Calculated properties

With PBE, we obtain for LiInTe2 (lithium indium telluride) (space group P3m1) (+2.25% equibiaxial strain in (0001)) an energy relative to the unstrained cell of 6.201 meV/atom and a mean in-plane stress, positive in tension of 1.133 GPa.